{"formula": "a-InGaZnO4 cooled at a rate of 3 × 10¹² K/s", "case": "Ga atom (with a share of the trapped electrons; neighbours O at 1.87, 1.90 and 1.91 Å; nearest metal Ga at 2.54 Å; 1.59 Å from the defect) at an O vacancy with one H 2.2 Å away (charge -1; as H on metal; the missing O was bonded to 2 Ga and 1 Zn; the metals nearest to the vacant site are Ga at 1.6 Å, Ga at 1.6 Å, Zn at 2.1 Å, Ga at 3.2 Å and Zn at 3.4 Å)", "xc": "r²SCAN ΔSCF", "remark": "not checked against measurements; a learned potential made the glass; metals trap two of the electrons, and in HSE06 such forms are almost never as stable as charge +1; without the cell's charged background, about 0.2 eV higher per unit of positive charge", "XPS chemical shift ΔEb of the Ga 2p level relative to its mean in the defect-free film [eV]": -0.29}
{"formula": "shorted PbZr0.5Ti0.5O3-based FeCAP (P4mm phase, (001) orientation) with Ni(001) electrodes", "case": "16 cation planes thick, ending in (Zr,Ti)O2 below and PbO above, ordered alloy, fcc Ni strained to fit the film, single domain, polarized toward the top interface", "xc": "PBEsol with a finer k-mesh on r²SCAN+rVV10 geometries", "remark": "the same calculation in HSE06 missed its lab check", "n-type SBH (polarization away from the interface) [eV]": 1.29, "electron injection barrier at the electrode to which the polarization points [eV]": 0.89, "φBp at the interface where P points from the electrode into the film [eV]": 1.11, "hole Schottky barrier height with polarization pointing toward the interface [eV]": 1.51}